Si-I, Mn$_{\mathrm{Si}}$ defect, charge 0, spin 3/2, about C3v symmetry / r2SCAN on HSE06 geometries (remark: may be spin-contaminated) / total net spin on manganese atoms 3.87 electrons / total net spin on silicon atoms -0.87 electrons